Computed values

CdHgSeTe in P3m1 / vdW-DF2 / computed E_gap (HOMO-LUMO): 0.000 eV
La5Ru3Al2 in I213, point defect Ir_Ru, 1 out of 12 / r2SCAN+rVV10 / computed E_gap (HOMO-LUMO): 0.000 eV
SrCuNiF6 in C2, neutral point defect F_i, supercell size: 27 atoms / HSE06 / computed E_gap (HOMO-LUMO): 1.184 eV / M_tot per cell: 10 μB / largest local magnetic moment (spin contribution): 1.846 μB
Y3ScO6 in R-3, point defect Ti_Y, 1 out of 12 / r²SCAN / computed E_gap (HOMO-LUMO): 0.957 eV
TlSe-type InGaTe2 in I4/mcm, Ni substituting for In, 1 in 8 / GGA-PBEsol (remark: doubtful: the moment doesn't fit the electron count, so bands are partly filled on this k-mesh) / computed E_gap (HOMO-LUMO): 0.000 eV
BeSb2 in C2/c, point defect Te_Sb (site 2 of 5), 1 out of 32 / GGA-PBEsol / computed E_gap (HOMO-LUMO): 0.000 eV
CdIn2SnAs4 in I-42m / LDA (remark: doubtful: the k-points may have missed a band edge, or a crossing of bands) / computed E_gap (HOMO-LUMO): 0.081 eV
AlB5P5As in Pm / r²SCAN / computed E_gap (HOMO-LUMO): 0.132 eV
Bi3Te2Se in P-3m1 / r2SCAN+rVV10 / computed E_gap (HOMO-LUMO): 0.000 eV
RuAl2 in Fddd, point defect Pt_Al, 1 out of 16 / GGA-PBEsol / computed E_gap (HOMO-LUMO): 0.000 eV
Ti3InN in Pm-3m, Ge substituting for In, 1 in 8 / HSE06 / computed E_gap (HOMO-LUMO): 0.000 eV
Ga4P3Sb in R3m, neutral point defect V_P (site 2 of 3), supercell size: 32 atoms / r²SCAN / computed E_gap (HOMO-LUMO): 0.000 eV
Ge4STe3 in Cm, neutral point defect V_Te (site 1 of 4), supercell size: 32 atoms / GGA-PBEsol / computed E_gap (HOMO-LUMO): 0.127 eV / computed largest energy gap near the Fermi level: 0.323 eV
Ge2Si in P21, neutral point defect V_Ge (site 4 of 4), supercell size: 24 atoms / GGA-PBEsol / computed E_gap (HOMO-LUMO): 0.000 eV
Al6C3N2 in R-3m, point defect W_Al (next to 1 N), 1 out of 24 / GGA-PBEsol / computed E_gap (HOMO-LUMO): 0.000 eV
CuBiMo2O8 in P1, neutral Bi interstitial, 36-atom cell / optPBE-vdW / computed E_gap (HOMO-LUMO): 0.228 eV
LaAsS in Pnma, neutral point defect V_La, supercell size: 48 atoms / r2SCAN+rVV10 / computed E_gap (HOMO-LUMO): 0.000 eV
anti-bixbyite trizinc dinitride, point defect Fe_Zn, 1 out of 24 / r2SCAN+rVV10 / computed E_gap (HOMO-LUMO): 0.000 eV
Cd4Hg3S6Se in Cm, Ga substituting for Cd (site 4 of 4), 12.5% Ga / LDA / computed E_gap (HOMO-LUMO): 0.000 eV
ScTlIn2Cl6 in R3, point defect Zn_Tl, 1 out of 4 / DD-r2SCANH / computed E_gap (HOMO-LUMO): 2.162 eV / M_tot per cell: 1 μB / largest local magnetic moment (spin contribution): 0.224 μB
In4Al2As5Sb in P3m1, neutral point defect In_As (site 1 of 5), supercell size: 36 atoms / PBEsol0 (remark: doubtful: the moment doesn't fit the electron count, so bands are partly filled on this k-mesh) / computed E_gap (HOMO-LUMO): 0.000 eV / M_tot per cell: 1.5 μB / largest local magnetic moment (spin contribution): 0.134 μB
In3Ga3As4Sb2 in Pmm2, Si substituting for Sb (next to 4 In), 1 in 4 / HSE06 / computed E_gap (HOMO-LUMO): 0.000 eV
Cd6Zn2Se5Te3 in P3m1, point defect P_Se (site 2 of 5), 1 out of 15 / AM05 / computed E_gap (HOMO-LUMO): 0.000 eV
Cd2Sn2As3Sb in C2, neutral point defect Sn_Sb, supercell size: 32 atoms / HSE06 (remark: doubtful: the moment doesn't fit the electron count, so bands are partly filled on this k-mesh) / computed E_gap (HOMO-LUMO): 0.000 eV / M_tot per cell: 0.500 μB / largest local magnetic moment (spin contribution): 0.155 μB